Calculations on Ca3Fe2O5Cl2 (space group I4/mmm) with a test of r²SCAN+U+rVV10's magnetic order (no splitting calculated) yield an average altermagnetic splitting ⟨ΔE⟩ from HSE06 of 0.000 eV.

With a test of r²SCAN's magnetic order (no splitting calculated), we obtain for KCu2F6 (space group Ima2) an average altermagnetic splitting ⟨ΔE⟩ from HSE06 of 0.000 eV.

With a study of an altermagnet's splitting in HSE06 (with r²SCAN+U's k-mesh correction), we obtain for orthorhombic FeLiF₄ (space group Pnc2) an average altermagnetic splitting ⟨ΔE⟩ from HSE06 of 0.037 eV.

Calculations on tetragonal VRuO₄ (space group I4₁md) with a test of r²SCAN+U's magnetic order (no splitting calculated) yield an average altermagnetic splitting ⟨ΔE⟩ from HSE06 of 0.000 eV.